Relaxed structures from a DFT study of a Ga vacancy near the interface of Al2SiO5 on GaN(0001)

They can include metastable forms and reference structures, such as a clean host or a free molecule. Learned potentials proposed many of the starting structures, and made any amorphous part.

A periodic cell (Al30Ga74H4N75O76Si15, charge -3), relaxed in r2SCAN:
274
Lattice="11.4785 0 0 -0.4415 11.47 0 0.5053 -0.5656 23.5528" pbc="T T T"
N 5.063 6.251 0.002
N 4.146 9.437 0.02
N 3.562 0.965 0.062
N 0.472 1.667 0.072
N 2.705 3.996 0.079
N 8.113 5.555 0.093
N 10.269 7.848 0.052
N 7.239 8.629 0.101
N 0.991 10.151 0.053
N 9.384 10.878 0.1
Ga 8.438 0.706 0.512
Ga 5.378 1.5 0.471
Ga 7.556 3.763 0.551
Ga 4.523 4.591 0.565
Ga 1.459 5.386 0.567
Ga 9.907 6.011 0.587
Ga 0.632 8.319 0.608
Ga 5.81 9.796 0.63
Ga 2.831 10.547 0.626
Ga 2.248 2.241 0.69
Ga 10.705 3.014 0.662
Ga 6.672 6.835 0.656
Ga 8.95 9.071 0.73
Ga -0.322 11.38 0.726
N 8.477 0.696 2.505
N 5.405 1.459 2.483
N 7.603 3.752 2.531
N 2.295 2.223 2.628
N 10.701 2.99 2.614
N 4.523 4.502 2.562
N 1.433 5.32 2.557
N 9.844 6.045 2.574
N 6.755 6.822 2.624
N 0.568 8.343 2.573
N 5.873 9.901 2.595
N 2.753 10.652 2.599
N 8.963 9.109 2.661
N -0.34 11.392 2.653
N 3.639 7.586 2.832
Ga 4.943 6.321 3.133
Ga 6.716 0.203 3.181
Ga 3.648 0.948 3.192
Ga 0.541 1.712 3.249
Ga 8.917 2.48 3.165
Ga 5.832 3.244 3.157
Ga 2.759 4.038 3.171
Ga 11.17 4.788 3.196
Ga 8.064 5.54 3.178
Ga 1.915 7.087 3.21
Ga 10.298 7.824 3.216
Ga 7.167 8.602 3.221
Ga 4.082 9.34 3.163
Ga 1.015 10.113 3.23
Ga 9.358 10.905 3.226
N 8.934 2.476 5.141
N 5.846 3.236 5.137
N 6.734 0.205 5.159
N 3.636 0.959 5.173
N 0.547 1.707 5.211
N 2.749 4.01 5.16
N 11.155 4.767 5.165
N 8.071 5.532 5.158
N 4.986 6.278 5.168
N 1.84 7.069 5.215
N 10.274 7.843 5.187
N 7.17 8.608 5.191
N 4.087 9.407 5.194
N 0.991 10.133 5.2
N 9.373 10.904 5.188
Ga 3.654 7.582 5.699
Ga 11.584 -0.08 5.828
Ga 8.493 0.705 5.794
Ga 5.399 1.469 5.78
Ga 2.32 2.234 5.803
Ga 10.696 2.993 5.778
Ga 7.607 3.75 5.759
Ga 4.523 4.525 5.763
Ga 1.44 5.29 5.794
Ga 9.835 6.049 5.769
Ga 6.721 6.806 5.766
Ga 0.561 8.353 5.831
Ga 8.935 9.11 5.795
Ga 5.837 9.885 5.795
Ga 2.763 10.64 5.819
N 5.387 1.474 7.743
N 10.702 2.99 7.746
N 7.61 3.744 7.73
N 4.508 4.518 7.737
N 9.843 6.052 7.73
N 6.72 6.812 7.737
N 3.653 7.577 7.718
N 11.571 -0.081 7.81
N 8.507 0.701 7.758
N 2.309 2.217 7.792
N 1.442 5.283 7.758
N 0.571 8.377 7.802
N 8.941 9.109 7.764
N 5.841 9.886 7.767
N 2.746 10.634 7.805
Ga 6.725 0.21 8.348
Ga 8.061 5.548 8.304
Ga 3.643 0.935 8.411
Ga 0.528 1.71 8.393
Ga 8.943 2.486 8.374
Ga 5.827 3.263 8.357
Ga 2.76 4.018 8.389
Ga 11.161 4.772 8.355
Ga 4.945 6.301 8.375
Ga 1.907 7.076 8.368
Ga 10.282 7.838 8.367
Ga 7.164 8.594 8.364
Ga 4.074 9.333 8.403
Ga 9.355 10.88 8.431
Ga 0.994 10.153 8.479
N 8.08 5.561 10.239
N 6.72 0.243 10.278
N 8.954 2.5 10.345
N 5.82 3.279 10.31
N 11.172 4.766 10.316
N 1.903 7.069 10.318
N 10.31 7.827 10.313
N 7.15 8.582 10.313
N 3.64 0.926 10.393
N 0.504 1.701 10.371
N 2.746 4.016 10.366
N 4.942 6.274 10.355
N 4.076 9.311 10.374
N 9.311 10.869 10.422
N 0.979 10.184 10.511
Ga 7.602 3.808 10.844
Ga 5.406 1.481 10.929
Ga 2.29 2.219 10.887
Ga 9.836 6.053 10.85
Ga 6.718 6.791 10.887
Ga 0.589 8.331 10.948
Ga 5.846 9.897 10.894
Ga 8.444 0.725 10.983
Ga 10.704 3.018 10.981
Ga 4.505 4.524 11.038
Ga 1.442 5.317 10.951
Ga 8.912 9.029 11.02
Ga 11.484 -0.053 11.07
Ga 3.645 7.538 11.107
Ga 2.823 10.597 11.118
H 9.015 8.665 12.5
O 6.019 10.365 12.606
O 7.571 3.854 12.694
O 9.799 5.693 12.7
O 6.847 6.429 12.681
O 5.452 1.831 12.787
O 2.228 2.116 12.752
O 0.951 8.173 12.764
O 11.069 0.396 12.927
O 8.349 1.114 12.853
O 11.102 3.172 12.894
O 4.168 4.178 12.906
O 1.196 5.464 12.855
O 3.564 7.098 12.889
O 3.316 10.406 12.884
Al 7.102 2.289 13.402
Al 0.615 1.789 13.522
Al 11.15 4.851 13.481
Al 8.197 5.452 13.499
Al 3.867 2.247 13.602
Al 2.154 6.67 13.796
Al 9.491 0.23 13.95
O 8.137 10.125 14.02
Si 6.449 10.099 14.1
Si 0.548 8.826 14.191
Al 6.361 7.055 14.297
Si 4.273 4.772 14.444
O 1.326 10.219 14.416
Si 2.877 10.786 14.375
O 10.489 8.909 14.468
O 3.46 0.886 14.612
O 8.138 7.064 14.619
O 5.942 8.663 14.615
O 5.558 5.608 14.837
O 8.748 4.499 14.868
Al 8.835 8.666 14.868
O 7.057 2.427 15.063
O 4.072 3.259 15.122
O 2.948 5.527 15.085
O 1.151 7.551 15.093
O 6.453 -0.274 15.164
O 0.787 1.692 15.191
O 11.206 5.255 15.246
O 9.695 0.799 15.537
O 3.541 10.262 15.832
Si 9.776 4.758 16.012
O 8.639 9.318 16.415
Al 0.104 6.744 16.469
Al 1.026 0.761 16.566
Si 6.615 2.419 16.562
Al 5.629 -0.358 16.685
O 5.236 1.518 16.801
Al 3.563 2.409 16.751
O 10.141 3.353 16.774
O 1.804 3.507 16.903
O 9.715 6.105 16.945
O 0.76 10.52 16.856
Al 2.806 5.065 16.988
Al 9.45 1.442 17.105
O 6.583 3.871 17.204
O 2.655 0.951 17.28
O 1.465 6.176 17.444
O 11.14 8.139 17.413
Al 2.655 10.614 17.39
O 7.671 1.517 17.474
Al 0.267 3.208 17.637
O 3.874 6.56 17.639
O 6.745 6.759 17.636
O 3.996 3.86 17.757
Si 8.137 9.716 17.846
O 6.526 10.147 17.766
O 11.334 1.368 17.87
Si 0.391 9.399 17.992
Al 8.428 6.699 18.243
O 2.024 9.032 18.209
O 4.2 10.808 18.216
O 9.339 -0.268 18.288
Si 5.348 6.857 18.443
Al 2.451 7.304 18.512
Al 5.558 4.059 18.603
O 8.438 8.426 18.783
O 9.189 2.478 19.138
O 11.326 4.062 19.071
O 4.962 8.282 19.081
O 8.841 5.239 19.228
Al 5.407 10 19.225
O 11.238 10.204 19.199
Al 10.739 0.157 19.277
Al 7.545 1.694 19.372
O 5.404 5.577 19.46
O 6.194 2.769 19.605
Si 9.776 3.996 19.582
O 7.034 0.084 19.996
O 2.03 6.927 20.097
O 10.678 0.879 20.931
O 5.345 9.938 21.06
O 10.12 3.645 21.189
O 1.725 -0.413 21.298
O 7.749 2.043 21.259
O 1.437 2.543 21.296
O 2.292 4.727 21.268
O 11.413 5.893 21.301
O 9.335 7.405 21.291
O 8.031 9.875 21.339
O 4.619 2.66 21.39
O 6.72 4.494 21.402
O 6.348 7.517 21.381
O 0.246 8.591 21.448
O 2.933 9.007 21.386
Si 6.261 2.961 21.49
Si 2.515 6.353 21.533
O 4.11 6.66 21.472
Si 6.713 10.774 21.489
Al 0.442 4.235 21.564
Al 9.459 2.068 21.667
Al 5.713 5.895 21.709
Al 0.859 0.976 21.77
Al 3.054 3.234 21.787
Si 10.826 7.272 21.829
Al 7.894 8.176 21.766
Al 4.591 8.414 21.801
Si 1.518 9.549 21.835
H 4.009 0.362 22.596
H 8.542 5.02 22.627
H 9.893 10.223 22.635
N 7.19 -0.302 23.236
N 2.086 6.49 23.198
N 6.332 2.684 23.382
N 9.467 1.922 23.51
N 11.699 4.148 23.504

A periodic cell (Al30Ga74H4N75O76Si15, charge +3), relaxed in r2SCAN:
274
Lattice="11.4785 0 0 -0.4415 11.47 0 0.5053 -0.5656 23.5528" pbc="T T T"
N 0.494 1.647 0.011
N 2.713 3.936 0.037
N 8.117 5.552 0.025
N 1.03 10.124 0.044
N 9.415 10.893 0.017
N 3.63 0.895 0.052
N 4.081 9.089 0.272
Ga 8.545 0.775 0.5
Ga 5.425 1.439 0.554
Ga 10.733 3.014 0.618
Ga 7.614 3.735 0.562
Ga 1.488 5.352 0.592
Ga 9.977 6.001 0.572
N 4.08 7.975 0.552
Ga 0.68 8.281 0.617
Ga 9.028 9.086 0.611
Ga 6.175 9.953 0.646
Ga 2.223 2.172 0.691
Ga 4.433 4.174 0.709
Ga 7.078 6.982 0.695
Ga -0.318 11.377 0.707
Ga 2.686 10.671 0.755
N 8.502 0.702 2.461
N 5.421 1.464 2.503
N 7.631 3.752 2.506
N 4.537 4.526 2.545
N 1.464 5.319 2.542
N 9.855 6.046 2.523
N 6.755 6.818 2.542
N 5.878 9.923 2.528
N 2.321 2.211 2.603
N 10.728 2.99 2.56
N 0.599 8.336 2.551
N 8.981 9.105 2.561
N 2.782 10.643 2.627
N -0.313 11.385 2.615
N 3.667 7.624 2.654
Ga 6.756 0.227 3.215
Ga 8.959 2.482 3.18
Ga 5.887 3.246 3.202
Ga 2.739 4.025 3.226
Ga 11.182 4.783 3.2
Ga 8.098 5.521 3.196
Ga 4.958 6.342 3.175
Ga 1.93 7.086 3.226
Ga 10.311 7.826 3.206
Ga 7.209 8.623 3.222
Ga 9.382 10.893 3.216
Ga 3.668 0.966 3.257
Ga 0.549 1.708 3.259
Ga 4.114 9.362 3.257
Ga 1.002 10.1 3.27
N 6.747 0.199 5.145
N 8.949 2.476 5.121
N 5.856 3.244 5.129
N 11.168 4.772 5.141
N 8.074 5.539 5.128
N 4.982 6.297 5.125
N 10.291 7.841 5.149
N 7.182 8.607 5.146
N 3.651 0.951 5.183
N 0.56 1.705 5.19
N 2.764 4.005 5.156
N 1.886 7.076 5.178
N 4.106 9.386 5.189
N 1.008 10.128 5.195
N 9.386 10.898 5.153
Ga 11.593 -0.08 5.842
Ga 8.514 0.703 5.807
Ga 5.416 1.468 5.811
Ga 2.324 2.227 5.837
Ga 10.712 2.994 5.795
Ga 7.627 3.749 5.78
Ga 4.532 4.528 5.79
Ga 1.448 5.294 5.809
Ga 9.847 6.053 5.78
Ga 6.734 6.81 5.782
Ga 3.663 7.579 5.802
Ga 0.573 8.345 5.844
Ga 8.957 9.106 5.803
Ga 5.863 9.883 5.828
Ga 2.769 10.634 5.857
N 8.509 0.696 7.745
N 5.399 1.467 7.743
N 10.709 2.986 7.737
N 7.616 3.742 7.721
N 4.515 4.521 7.729
N 1.448 5.288 7.749
N 9.845 6.05 7.718
N 6.72 6.807 7.721
N 3.657 7.574 7.746
N 8.949 9.1 7.746
N 11.583 -0.088 7.796
N 2.316 2.214 7.789
N 0.575 8.365 7.791
N 5.849 9.876 7.766
N 2.758 10.624 7.807
Ga 8.066 5.542 8.318
Ga 6.734 0.203 8.373
Ga 3.65 0.932 8.428
Ga 0.532 1.703 8.405
Ga 8.95 2.48 8.383
Ga 5.834 3.258 8.371
Ga 2.761 4.015 8.401
Ga 11.163 4.769 8.366
Ga 4.955 6.294 8.408
Ga 1.901 7.072 8.408
Ga 10.285 7.832 8.388
Ga 7.179 8.585 8.381
Ga 4.084 9.335 8.446
Ga 9.364 10.877 8.427
Ga 0.998 10.141 8.494
N 8.074 5.547 10.242
N 6.717 0.223 10.3
N 8.95 2.489 10.343
N 5.816 3.266 10.312
N 11.169 4.76 10.313
N 1.897 7.071 10.345
N 10.304 7.82 10.331
N 7.165 8.568 10.316
N 3.64 0.922 10.392
N 0.506 1.691 10.367
N 2.742 4.008 10.364
N 4.939 6.269 10.363
N 4.078 9.308 10.4
N 9.318 10.868 10.389
N 0.983 10.168 10.512
Ga 5.404 1.471 10.941
Ga 2.287 2.209 10.893
Ga 7.598 3.791 10.854
Ga 9.83 6.04 10.862
Ga 6.72 6.781 10.894
Ga 5.857 9.876 10.912
Ga 8.454 0.71 10.972
Ga 10.701 3.007 10.973
Ga 4.502 4.513 11.034
Ga 1.438 5.307 10.956
Ga 0.579 8.326 10.985
Ga 8.92 9.042 11.026
Ga 11.486 -0.067 11.056
Ga 3.646 7.531 11.127
Ga 2.819 10.602 11.126
H 9.077 8.86 12.538
O 6.076 10.217 12.644
O 7.56 3.804 12.704
O 9.778 5.667 12.71
O 6.815 6.398 12.684
O 5.448 1.796 12.813
O 2.226 2.062 12.76
O 0.9 8.184 12.829
O 11.066 0.34 12.92
O 8.344 1.024 12.858
O 11.098 3.147 12.882
O 4.146 4.159 12.894
O 1.179 5.474 12.853
O 3.551 7.106 12.914
O 3.285 10.493 12.913
Al 7.113 2.227 13.403
Al 0.594 1.757 13.505
Al 11.146 4.827 13.459
Al 8.167 5.414 13.49
Al 3.857 2.238 13.592
Al 2.109 6.705 13.782
Al 9.494 0.123 13.916
Si 6.415 10.021 14.164
O 8.104 10.05 14.235
Al 6.32 7.027 14.289
Si 0.506 8.841 14.26
Si 4.238 4.776 14.416
Si 2.818 10.831 14.396
O 1.274 10.252 14.468
O 8.1 7.003 14.629
O 3.444 0.929 14.713
O 5.903 8.612 14.744
O 10.463 8.887 14.653
O 8.702 4.457 14.872
O 5.516 5.594 14.86
Al 8.8 8.569 14.98
O 7.162 2.312 15.088
O 4.058 3.266 15.117
O 2.897 5.512 15.07
O 6.379 -0.294 15.157
O 0.731 1.68 15.187
O 11.197 5.21 15.249
O 1.136 7.563 15.155
O 9.735 0.652 15.523
O 3.467 10.274 15.867
Si 9.758 4.733 15.97
Al 0.934 0.703 16.531
Si 6.624 2.404 16.542
Al 0.081 6.738 16.471
Al 5.459 -0.338 16.594
Al 3.483 2.359 16.654
O 8.609 8.826 16.692
O 5.236 1.529 16.834
O 10.065 3.329 16.797
Al 9.444 1.502 16.938
O 1.735 3.463 16.868
Al 2.708 5.003 16.87
O 9.71 6.087 16.91
O 0.664 10.471 16.924
O 6.56 3.874 17.155
O 2.565 0.926 17.285
Al 2.563 10.61 17.418
O 1.446 6.128 17.461
O 7.732 1.62 17.55
Al 11.695 3.189 17.634
O 3.872 6.699 17.561
O 6.729 6.915 17.565
O 11.136 8.035 17.606
O 3.916 3.874 17.706
O 6.511 10.117 17.789
O 11.225 1.358 17.86
Si 8.091 9.676 17.927
Al 8.452 6.795 18.062
Si 0.344 9.366 18.086
O 4.144 10.828 18.211
O 9.305 -0.375 18.307
Si 5.313 6.984 18.279
O 1.991 9.032 18.287
Al 5.476 4.056 18.47
Al 2.394 7.283 18.453
O 11.284 4.112 19.046
O 8.295 8.43 19.061
Al 10.702 0.147 19.238
O 8.787 5.375 19.234
O 4.947 8.326 19.211
Al 5.423 10.207 19.197
O 5.431 5.639 19.305
O 11.197 10.186 19.294
Al 7.493 1.839 19.388
O 9.133 2.595 19.435
Si 9.759 4.15 19.614
O 6.201 3.011 19.699
O 6.935 0.206 20.002
O 2.382 6.977 20.122
O 10.705 0.921 20.881
Al 8.119 8.303 20.895
Al 5.852 5.934 20.995
O 6.55 7.508 21.09
Al 4.689 8.307 21.055
O 5.447 9.929 21.069
O 10.141 3.842 21.24
O 9.529 7.421 21.218
O 8.124 10.032 21.235
O 1.872 -0.397 21.299
O 1.446 2.554 21.257
O 2.465 4.694 21.254
O 0.24 5.955 21.272
O 7.655 2.088 21.353
O 4.619 2.389 21.44
O 0.447 8.58 21.398
Al 9.462 2.182 21.491
Al 0.509 4.235 21.525
O 3.144 9.031 21.546
Si 6.766 10.841 21.457
Si 6.176 2.927 21.562
Si 2.667 6.294 21.557
O 4.329 6.601 21.586
Al 0.881 0.956 21.695
Al 3.091 3.137 21.731
O 6.333 4.542 21.811
Si 11.002 7.287 21.773
Si 1.663 9.567 21.826
H 9.918 10.284 22.549
H 4.075 0.312 22.585
H 8.618 5.038 22.559
N 7.202 -0.348 23.242
N 2.288 6.481 23.253
N 9.493 1.962 23.397
N 6.339 2.648 23.459
N 11.758 4.158 23.465
N 10.86 7.263 23.538
N 7.783 8.085 23.499

A periodic cell (Al30Ga74H4N75O76Si15, charge +4, net moment 1 μB), relaxed in r2SCAN:
274
Lattice="11.4785 0 0 -0.4415 11.47 0 0.5053 -0.5656 23.5528" pbc="T T T"
N 0.478 1.647 0.009
N 2.694 3.909 -0.001
N 8.056 5.546 0.024
N 9.408 10.889 0.019
N 3.616 0.808 0.072
N 1.016 10.125 0.073
Ga 8.507 0.748 0.488
Ga 5.401 1.397 0.549
N 4.111 9.009 0.46
Ga 10.707 3.001 0.603
Ga 7.582 3.715 0.551
Ga 1.436 5.244 0.578
Ga 9.921 5.982 0.559
Ga 0.596 8.339 0.638
Ga 8.985 9.098 0.618
Ga 6.035 9.861 0.563
Ga 2.233 2.11 0.667
Ga 4.423 4.166 0.662
Ga 6.984 6.98 0.672
Ga -0.328 11.384 0.715
Ga 2.765 10.51 0.762
N 4.292 7.922 1.098
N 3.778 7.711 2.366
N 8.504 0.716 2.454
N 5.411 1.467 2.502
N 10.725 3.008 2.547
N 7.624 3.76 2.497
N 4.529 4.54 2.506
N 1.476 5.335 2.512
N 9.857 6.053 2.509
N 6.77 6.829 2.546
N 5.89 9.939 2.509
N 2.312 2.23 2.583
N 0.595 8.361 2.551
N 8.977 9.117 2.559
N -0.326 11.401 2.62
N 2.755 10.679 2.66
Ga 6.765 0.241 3.198
Ga 8.954 2.49 3.172
Ga 5.885 3.242 3.187
Ga 2.746 4.023 3.212
Ga 11.166 4.787 3.197
Ga 8.1 5.524 3.188
Ga 5.016 6.301 3.156
Ga 1.854 7.087 3.198
Ga 10.283 7.833 3.208
Ga 7.205 8.642 3.217
Ga 9.372 10.912 3.217
Ga 3.653 0.994 3.256
Ga 0.544 1.725 3.253
Ga 4.138 9.51 3.276
Ga 0.995 10.145 3.286
N 6.745 0.21 5.135
N 8.951 2.489 5.113
N 5.853 3.261 5.114
N 2.767 4.018 5.136
N 11.175 4.79 5.128
N 8.074 5.549 5.119
N 4.967 6.324 5.079
N 1.92 7.098 5.114
N 10.296 7.849 5.142
N 7.184 8.62 5.14
N 3.651 0.967 5.183
N 0.56 1.721 5.182
N 4.108 9.384 5.172
N 1.004 10.142 5.202
N 9.384 10.91 5.151
Ga 11.586 -0.062 5.846
Ga 8.512 0.716 5.806
Ga 5.418 1.481 5.808
Ga 2.323 2.238 5.837
Ga 10.712 3.005 5.793
Ga 7.627 3.759 5.776
Ga 4.532 4.538 5.779
Ga 1.457 5.303 5.793
Ga 9.845 6.063 5.781
Ga 6.738 6.825 5.771
Ga 3.674 7.594 5.812
Ga 0.575 8.362 5.835
Ga 8.96 9.121 5.804
Ga 5.877 9.899 5.83
Ga 2.764 10.654 5.859
N 8.51 0.708 7.742
N 5.403 1.478 7.739
N 10.711 2.999 7.731
N 7.617 3.751 7.713
N 4.519 4.537 7.713
N 1.452 5.307 7.725
N 9.844 6.061 7.711
N 6.718 6.817 7.705
N 3.66 7.586 7.739
N 8.951 9.111 7.74
N 11.585 -0.077 7.793
N 2.318 2.228 7.783
N 0.581 8.37 7.774
N 5.851 9.886 7.761
N 2.764 10.633 7.801
Ga 8.065 5.55 8.315
Ga 6.737 0.214 8.379
Ga 3.655 0.945 8.426
Ga 0.534 1.715 8.406
Ga 8.95 2.491 8.385
Ga 5.838 3.269 8.369
Ga 2.764 4.03 8.394
Ga 11.166 4.782 8.359
Ga 4.96 6.303 8.411
Ga 1.902 7.084 8.409
Ga 10.286 7.842 8.385
Ga 7.183 8.593 8.381
Ga 9.366 10.889 8.427
Ga 4.09 9.349 8.452
Ga 1.002 10.152 8.491
N 8.075 5.552 10.237
N 6.721 0.227 10.306
N 8.952 2.497 10.344
N 5.819 3.277 10.308
N 11.174 4.772 10.303
N 1.899 7.084 10.339
N 10.301 7.83 10.323
N 7.173 8.574 10.313
N 3.646 0.932 10.386
N 0.51 1.701 10.363
N 2.745 4.022 10.352
N 4.944 6.28 10.361
N 4.086 9.319 10.403
N 9.324 10.88 10.382
N 0.989 10.178 10.503
Ga 5.41 1.481 10.941
Ga 2.291 2.221 10.888
Ga 7.601 3.798 10.86
Ga 9.831 6.049 10.857
Ga 6.727 6.789 10.901
Ga 5.866 9.881 10.926
Ga 8.462 0.715 10.977
Ga 10.706 3.018 10.968
Ga 4.505 4.522 11.032
Ga 1.442 5.32 10.951
Ga 0.574 8.338 10.982
Ga 8.925 9.056 11.031
Ga 11.491 -0.058 11.055
Ga 3.647 7.542 11.126
Ga 2.824 10.614 11.128
H 9.105 8.92 12.547
O 7.566 3.798 12.712
O 9.779 5.665 12.701
O 6.834 6.403 12.688
O 6.164 10.174 12.656
O 5.462 1.79 12.816
O 2.237 2.058 12.751
O 1.19 5.481 12.843
O 0.849 8.193 12.819
O 11.077 0.338 12.923
O 8.354 1.009 12.866
O 11.11 3.153 12.871
O 4.154 4.156 12.887
O 3.552 7.124 12.91
O 3.313 10.515 12.911
Al 7.127 2.217 13.413
Al 11.155 4.834 13.448
Al 0.604 1.763 13.501
Al 8.177 5.404 13.499
Al 3.865 2.227 13.585
Al 2.133 6.687 13.792
Al 9.51 0.119 13.929
Si 6.453 10.003 14.19
Al 6.332 7.02 14.297
Si 0.515 8.836 14.264
O 8.145 10.033 14.322
Si 4.258 4.76 14.413
Si 2.828 10.833 14.396
O 1.285 10.247 14.452
O 3.445 0.933 14.722
O 8.108 6.982 14.651
O 5.924 8.602 14.774
O 10.49 8.815 14.758
O 8.741 4.442 14.876
O 5.534 5.579 14.852
O 7.204 2.304 15.101
O 4.083 3.25 15.107
O 2.91 5.487 15.06
O 1.195 7.575 15.144
Al 8.814 8.532 15.06
O 6.401 -0.302 15.163
O 0.751 1.71 15.18
O 11.214 5.245 15.226
O 9.76 0.699 15.518
O 3.482 10.281 15.865
Si 9.789 4.777 15.967
Al 0.082 6.786 16.438
Al 0.943 0.764 16.546
Al 5.496 -0.374 16.61
Al 3.54 2.335 16.638
Si 6.652 2.391 16.552
O 5.272 1.507 16.838
O 8.584 8.678 16.806
Al 9.471 1.615 16.886
O 10.094 3.408 16.863
O 1.702 3.477 16.916
Al 2.695 4.988 16.858
O 9.736 6.129 16.896
O 0.657 10.525 16.906
O 6.577 3.858 17.168
O 2.581 0.955 17.297
O 1.437 6.136 17.417
Al 2.577 10.646 17.405
O 3.873 6.711 17.529
O 7.778 1.62 17.561
O 6.69 6.875 17.583
O 11.173 8.07 17.608
Al 11.702 3.228 17.735
O 3.926 3.864 17.674
O 6.496 10.072 17.808
O 11.195 1.39 17.876
Al 8.433 6.852 18.015
Si 8.066 9.611 18.013
Si 0.363 9.415 18.067
O 2.012 9.078 18.241
O 4.154 10.827 18.217
Si 5.285 6.972 18.306
Al 2.389 7.329 18.346
O 8.857 10.997 18.372
Al 5.474 4.053 18.464
Al 10.682 0.138 19.237
O 11.309 4.112 19.202
O 8.787 5.391 19.186
O 8.216 8.372 19.156
Al 5.396 10.157 19.219
O 5.36 5.62 19.332
O 4.926 8.296 19.267
O 11.256 10.231 19.299
Al 7.488 1.822 19.398
O 9.121 2.617 19.47
Si 9.713 4.174 19.637
O 6.178 2.992 19.701
O 6.957 0.176 20.02
O 2.339 7.009 20.007
O 10.669 0.924 20.884
Al 5.685 5.893 21.044
Al 8.062 8.199 21.014
O 5.419 9.912 21.091
O 1.41 2.522 21.232
O 2.426 4.646 21.161
O 9.528 7.301 21.208
O 6.448 7.438 21.196
Al 4.656 8.284 21.154
O 1.867 -0.392 21.325
O 10.076 3.909 21.279
O 8.098 9.949 21.279
O 7.632 2.098 21.355
O 4.582 2.318 21.427
Al 0.477 4.193 21.411
O 0.436 6.02 21.358
Si 2.482 6.263 21.404
O 0.407 8.61 21.419
Al 9.432 2.2 21.492
Si 6.761 10.799 21.467
Si 6.13 2.887 21.555
O 4.155 6.574 21.636
O 3.107 9.012 21.593
Al 0.841 0.937 21.696
Al 3.063 3.096 21.688
Si 10.995 7.304 21.786
O 6.19 4.505 21.851
Si 1.643 9.581 21.857
H 4.071 0.223 22.603
H 8.566 5.029 22.558
H 9.906 10.278 22.551
N 7.185 -0.379 23.245
N 2.135 6.439 23.192
N 9.47 1.951 23.394
N 11.719 4.155 23.416
N 6.314 2.601 23.454
N 10.834 7.254 23.541
N 7.785 8.067 23.463
